DFT results

Compound; Symmetry; System; Functional; Magnetization M [μ_B/atom]
BaCaRuInO6; F-43m; lattice parameters set to BaCaRuAlO6 values; rVV10; 0.30
BaFeS2O8; P-3m1; +1.5% uniaxial deformation along [0001]; hybrid DFT (HSE06); 0.33